DFT results

Crystal, Symmetry, Case, Functional, Remark, Result
germanium, -, "point defect Tc(Ge), at the measured lattice, charge -1", DFT-r2SCAN, such values missed their lab check; one k-point can split like atoms by about 0.3 eV, "Ge 2p ΔBE (initial state, defective minus perfect crystal, 4-atom average at 2.4 Å from the defect center) -0.87 eV; Ge 2p ΔBE (initial state, defective minus perfect crystal, 12-atom average at 4.0 Å from the defect center) -0.29 eV"
rutile germanium dioxide, P42/mnm, "N(O)–N(O) complex, charge +2", DFT-r2SCAN, such values missed their lab check, Ge 2p EB(defective) − EB(pristine) in the initial-state picture for an atom 3.2 Å from the defect centre 0.77 eV; O 1s EB(defective) − EB(pristine) in the initial-state picture for an atom 3.5 Å from the defect centre 0.66 eV; O 1s EB(defective) − EB(pristine) in the initial-state picture for an atom 3.6 Å from the defect centre 0.64 eV; O 1s EB(defective) − EB(pristine) in the initial-state picture for an atom 3.7 Å from the defect centre 0.85 eV; O 1s EB(defective) − EB(pristine) in the initial-state picture for an atom 4.5 Å from the defect centre 0.98 eV
zinc-blende GeSi, -, "point defect Rh(Si), an ordered alloy, charge -1", DFT-r2SCAN, "such values missed their lab check; metastable, as the same atoms form a lower defect; one k-point can split like atoms by about 0.3 eV", "Ge 2p EB(defective) − EB(pristine) in the initial-state picture for an atom 2.3 Å from the defect centre -0.77 eV; initial-state Ge 2p ΔBE referenced to the defect-free host (1 atom, distance to defect center 2.4 Å, algebraic minimum over 2 nonequivalent sites at that distance) -1.00 eV; initial-state Ge 2p core-level binding energy shift relative to the pristine crystal, averaged over 2 atoms at 2.4 Å from the defect center (higher value of 2 inequivalent site types at that distance) -0.32 eV"